First-principles data

## HfSnS₃Se, two-dimensional structure
DFT-PBEsol results
mixing enthalpy ΔH_mix with respect to Sn₂S₃Se and Hf₂S₃Se in the same 2D structure: 59.53 meV/atom